{"compound": "non-crystalline InGaZnO4", "system": "Ga atom (bonded to 4 O; 2.97 Å from the defect) at interstitial H (charge +1; as a hydroxyl; nearest metals Ga at 2.4 Å, Zn at 2.5 Å, Zn at 2.7 Å, Zn at 2.8 Å and Ga at 3.0 Å)", "method": "HSE06 on r2SCAN geometries", "remark": "such values missed their lab check; a learned potential made the glass", "nuclear quadrupole coupling constant C_Q of ⁷¹Ga [MHz]": 14.4}